DFT results

Formula  Space group  Case  Theory  Remark  Result
HfZrO4  Pc  C on O's site next to a vacancy of O, an ordered alloy, in its lowest form at each charge  DD-r²SCAN  not checked against measurements  relaxation volume in charge state 0 4.1 Å3; strain derivative of the formation energy in charge state 0 under tensile biaxial strain in the (001) plane 18 meV/%; strain derivative of the defect formation energy under uniaxial tension along [100], charge state 0 101 meV/%
monoclinic HfO$_2$  P2$_1$/c, monoclinic  O$_\text{i}$–O$_\text{i}$ center, lowest-energy configuration for each charge state  HSE06  not checked against measurements  ΔV$_{rel}$ (q = +2, E$_F$ = E$_V$) 8.7 Å3; relaxation volume (charge state +2, electron reservoir at the CBM) 8.8 Å3; linear strain dependence of the formation energy under in-plane biaxial tension on (001), defect charge +2, Fermi level pinned at the valence band edge -84 meV/%; dE_f/dε (uniaxial stress ∥ [100], tensile ε > 0, q = +2, E$_F$ = E$_{VBM}$) -6 meV/%
NiAl  Pm-3m  N trapped at a vacancy of Al, N next to 2 Ni and 3 Al, one Ni atom moved from its own site to a site of Al  r2SCAN  rough, from a coarse k-mesh  relaxation volume -1.6 Å3
zincblende GaP  -  point defect Ti$_\text{Ga}$, lowest-energy configuration for each charge state  HSE06  not checked against measurements  relaxation volume in charge state 0 6.0 Å3; lowest (most negative or least positive) strain derivative of the formation energy among defect orientations, (001) biaxial tension, q = 0 -48 meV/%; (dE_f/dε_∥)_max over orientations, (001) biaxial strain, tension positive, q = 0 -16 meV/%; strain derivative of the defect formation energy for uniaxial stress along [110] (tensile strain positive), charge state 0, minimum over defect orientations -24 meV/%; strain derivative of the defect formation energy for uniaxial stress along [110] (tensile strain positive), charge state 0, maximum over defect orientations -8 meV/%